Calculated properties

optB86b-vdW on r²SCAN geometries run on titanium diboride [P6/mmm, No. 191], diffusion of interstitial vanadium (remark: not checked against measurements; may not be converged with the cell's size) finished: solution energy at the highest saddle (against bulk V) = 10.40 eV